formula	symmetry	functional	theoretical lowest direct energy gap at the G0W0 level including spin–orbit interaction [eV]	smallest vertical gap minus band gap by single-shot GW including spin-orbit effects [eV]
NaLiAl2Te4	I-4	G0W0@r2SCAN (with r2SCAN's spin-orbit coupling added)	3.74	0.00
Mg3NF3	Pm-3m	G0W0@r2SCAN	7.11	0.00
rhombohedral Sb2Se3	-	G0W0@r2SCAN (with r2SCAN's spin-orbit coupling added)	0.21	0.00
Mg9Zn2As4Te5	R-3m	G0W0@r2SCAN (with r2SCAN's spin-orbit coupling added)	2.02	0.72